Crystal & Symmetry & Functional & Maximum on-site magnetic moment [μ_B] & net magnetization [T] & Magnitude of the spin polarization at the Fermi level [%] & Energy gain of the FM state over the most stable alternative spin configuration [meV per magnetic atom] \\
\hline
filled skutterudite CaFe$_{4}$Sb$_{12}$ & - & r2SCAN & 1.45 & 0.00 & 0.00 & -46 \\
As$_{4}$Fe$_{4}$LaRb & P4/mmm & r2SCAN & 2.83 & 0.00 & 0.00 & -175 \\